Calculated properties

RPBE//rev-vdW-DF2 gives the SiH₂Cl–H bond-breaking step SiH₃Cl* → SiH₂Cl* + H* on Si-terminated CoSi₂(111) with 1.8 PF₃ nm⁻² preadsorbed (surface cell area 1.12 nm²) (remark: any barrier to entering the layer is left out; the saddle is mainly another motion than the bond's breaking; DFT didn't follow the whole path) an energy of the transition state relative to the gas-phase reactant of 0.80 eV.
HSE06-D3(BJ)//r2SCAN+rVV10 predicts that the ligand transfer O* + SOF2 → O-SOF* + F*, which hands F to a top Hf atom (originally bonded to 6 O) on bare (1̄11) surface of monoclinic HfO₂ (1.31 nm² surface cell) (remark: not checked against measurements) has an adsorption energy before reaction (negative if bound) of -1.02 eV and a reaction energy (from the separated reactants to the product) of -2.70 eV.
harmonic transition-state theory on r2SCAN+rVV10//rev-vdW-DF2 predicts that the bond scission step C₂H₂* → CHC* + H* on the Al/Ir-terminated (110) facet of IrAl decorated with Al adatoms at 15.6 nm⁻² (surface cell area 1.02 nm²) (remark: the same calculation in rev-vdW-DF2 missed its lab check on clean surfaces' barriers) has a log10 of the forward rate constant in s⁻¹ (200 °C) of -4.6, a log10 of the forward rate constant in s⁻¹ (300 °C) of -1.5, a log10 of the forward rate constant in s⁻¹ (400 °C) of 0.7, a log10 of the backward rate constant in s⁻¹ (300 °C, per site at unit coverages) of 5.1 and a log10 of the reaction probability per collision from the gas (300 °C) of 0.0.
HSE06-D3(BJ)//r2SCAN+rVV10 gives the reaction AsH3(g) → AsH2* + H* (dissociative adsorption; AsH2 goes to the In atom and H to the As atom) at two bonded surface atoms (bare In and bare As) on bare InAs(110) surface (1.57 nm² surface cell) (remark: r2SCAN+rVV10 missed its lab check on barriers) an activation barrier (from the adsorbed state) of 1.24 eV, a transition-state energy (relative to the separated reactants) of 0.49 eV and a reverse barrier of 1.36 eV.
TASK gives a near-interface oxygen vacancy in the Al₂O₃/Ga-terminated GaAs(001) stack (1.3 Å into the amorphous Al2O3 from interface 2, the lower cation-terminated (001) face of GaAs against Al2O3, at a site bonded to 2 Al + 1 Ga) (remark: one site in one model; not converged with the cell's size; a lower structure may be missing; the same calculation in HSE06 missed its lab check) an effective correlation energy U (charge +1) of 0.33 eV.
LAK on r2SCAN geometries gives an In atom (neighbours O at 2.14, 2.14, 2.22, 2.22 and 2.53 Å; H at 1.91 Å; nearest metal Ga at 3.00 Å; 1.91 Å from the defect) at an O vacancy holding two H (charge 0; as two H on metals; the missing O was bonded to 2 In and 1 Ga; nearest metals Ga at 2.0 Å, In at 2.0 Å, In at 2.2 Å, Ga at 3.2 Å and Ga at 3.4 Å) in amorphous In-Ga-Zn-O (In:Ga:Zn = 3:2:1) (remark: such values missed their lab check, which had only other elements; a learned potential made the glass; the sign means little, as η is near 1) a quadrupole coupling C_Q of ¹¹⁵In of 103 MHz and a field-gradient asymmetry η of 0.96.
DFT-r2SCAN predicts that interfacial Ni in the Ir(111)/N-TiN(111) coincidence interface (N-terminated TiN) (substituting at the Ir site of greatest compression, areal density one solute per 1.02 nm², 16:13 cell matching, rotation angle 13.9°, TiN in-plane strains of 0.8% and 0.8%) (remark: not checked against measurements; an idealized interface, with no sites tried inside the TiN) has a segregation energy from a substitutional site in bulk Ir (negative if bound) of -0.35 eV.
r2SCAN molecular dynamics predicts that the recoil ejection of GaCl from the surface of GaN(0001) with three Cl for every four top Ga atoms (E_kick = 8.724 eV away from the surface along its normal, on GaCl as a whole incl. bridging ligands, single run, 3 Ga-N, 1 Ga-Cl and 1 Cl-Ga anchoring bonds, Ga 2.12 Å below the topmost atom, 1.05 nm² cell, 0 K, fragment tracked as kicked atoms with attached ligands, dissociated ones removed) (remark: may be off, as the trajectory didn't conserve energy well) has a force pulling the departing fragment back (at 14.48 fs) of 4.57 eV/Å, a force pulling the departing fragment back (at 30.21 fs) of 5.06 eV/Å, a force pulling the departing fragment back (at 49.86 fs) of 2.82 eV/Å, a force pulling the departing fragment back (at 75.12 fs) of 1.54 eV/Å, a force pulling the departing fragment back (at 106 fs) of 1.03 eV/Å and a force pulling the departing fragment back (at 148.1 fs) of 0.38 eV/Å.
PBE0-D3(BJ)//ωB97X-D3(BJ) (ωB97X-V for some structures) predicts that the initial complex formed between ReCl₅ and HCOOH in the gas phase before protolytic cleavage to Re(HCOO)Cl₄ and HCl (spin multiplicity 3) (remark: not checked against measurements; strong spin-orbit coupling is left out) has an enthalpy at 298 K relative to the separated reactants of -71.8 kJ/mol.
DFT-r2SCAN gives an O vacancy holding one H (charge +1) in Ga-Zn-O in the amorphous phase (Ga:Zn at. ratio 1:1) (remark: not checked against measurements; a learned potential made the glass; without the cell's charged background, about 0.2 eV higher per unit of positive charge; with the core hole its sign may differ; some sites include a lasting rearrangement of the glass) an initial-state O 1s binding-energy shift (averaged over the O within 4 Å of the defect, relative to the same atoms without it, mean over 24 sites) of 0.11 eV, an initial-state O 1s binding-energy shift (averaged over the O within 4 Å of the defect, relative to the same atoms without it, lowest of 24 sites) of -0.01 eV and an initial-state O 1s binding-energy shift (averaged over the O within 4 Å of the defect, relative to the same atoms without it, highest of 24 sites) of 0.34 eV.
DD-PBE0 on HSE06 geometries gives Cu_Y in C-type yttrium(III) oxide (charge +2, spin 1, on the Y site with 6 O at a mean 2.28 Å, about C1 symmetry, nucleus: O with 3 Y at 2.30 to 2.36 Å, with the most spin, mean of 2 alike) (remark: a lower, rearranged state exists) an isotropic ¹⁷O hyperfine coupling a of -22.3 MHz, an axial ¹⁷O hyperfine coupling b (A∥ = a + 2b) of -63.7 MHz, a quadrupole coupling eQVzz/h of ¹⁷O of -16.1 MHz and a net spin on the atom (in its Voronoi cell) of 0.884 electrons.
DFT-HSE06 predicts that interstitial C close to the interfaces between SiO₂ and both polar basal faces of 4H-SiC (model 3) (4.8 Å inside the a-SiO₂ layer from interface 1, the (0001) Si face of 4H-SiC, (1 O, 1 Si) bonding in the +2 charge state, (1 O, 2 Si) in the -2 charge state) (remark: one site in one model; a metastable level; includes a wider rearrangement of the stack; the defect moves or rebonds away from this site; its depth differs with its charge; this method missed its lab check) has a transition level above valence band of 4H-SiC (+2/+1) of 0.86 eV, a transition level below conduction band of 4H-SiC (+2/+1) of 2.28 eV, a transition level above valence band of amorphous SiO2 (+2/+1) of 3.51 eV and a transition level below conduction band of amorphous SiO2 (+2/+1) of 3.96 eV.